DFT results

Formula; Space group; Method; Remark; Γ-point LO phonon wavenumber [1/cm]
magnetite (Fe3O4); -; PBEsol+U, on the crystal relaxed again in that, with a U of 3.5 eV on Fe; the highest of several; 653
LiNiPO4; Pnma, #62; B3LYP; the highest of several in any direction; 1170
ferroelectric NaNO2; -; r²SCAN; the highest of several in any direction; 1385
cubic Cs2AgBiBr6; -; revPBE+D3; the highest of several; 173
zircon-type LuVO4; I41/amd; PBE+U; the highest of several in any direction; 931
ErPO4; I41/amd, #141; r²SCAN+D3; the highest of several in any direction; 1198
PtSe2; P-3m1, #164; HSEsol; the highest of several in any direction; 245
YAG (Y3Al5O12); -; HSE06+D3; the highest of several; 882
2H-SnS2; P-3m1, #164; LDA; the highest of several in any direction; 351
WOCl4; I4, #79; PBE0; the highest of several in any direction; 970
trigonal Li2ZrF6; -; revPBE+D3; the highest of several in any direction; 609
perovskite KCoF3; Pm-3m; PBE+D3; the highest of several; 479
delafossite CuGaO2; R-3m, #166; r²SCAN; the highest of several in any direction; 755